Simulation summary

Calculations on the reaction OH* + EtOH → OEt* + H2O (EtOH = ethanol) on methylated amorphous SiO2 (a model of SiOCH), with 2.8 Si-CH3 and 1.4 OH per nm² (1.45 nm² cell, gas at 10 Pa) with transition-state theory on rev-vdW-DF2//r2SCAN+rVV10 (remark: this method missed its lab check on sticking probabilities; one patch of a glass that a learned potential made; the slab may have a lower form; with estimated vibrations) yield a log10 of the net rate per site in s⁻¹ at 150 °C, ignoring competing reactions of -6.5, a log10 of the net rate per site in s⁻¹ at 250 °C, ignoring competing reactions of -5.4, a log10 of the net rate per site in s⁻¹ at 350 °C, ignoring competing reactions of -4.6 and a log10 of the net rate per site in s⁻¹ at 450 °C, ignoring competing reactions of -4.0.